DFT results

Mn3Nb2Ti [No. 123], uniaxially strained by +0.5% along [100] / r2SCAN / DOS near E_F (about ±0.2 eV) 0.525 states/eV per atom / DOS spin polarization near E_F -47.59 % / max. atomic spin moment m_s 0.537 μB / elastic strain energy 0.354 meV/atom / σ (uniaxial, tension positive) 1.732 GPa
Y2ZrN3 [I4/mmm] / PBEsol / DOS near E_F (about ±0.2 eV) 0.185 states/eV per atom
TiS [P63/mmc], -0.8% biaxial strain in the (10-10) plane / r2SCAN (remark: doubtful: the average over energy may be far from the value at the Fermi level itself, and can even change the other way) / DOS near E_F (about ±0.2 eV) 0.626 states/eV per atom
Nb4Ta3 [No. 139], under biaxial strain of -2.4% in the (001) plane / AM05 / DOS near E_F (about ±0.2 eV) 1.450 states/eV per atom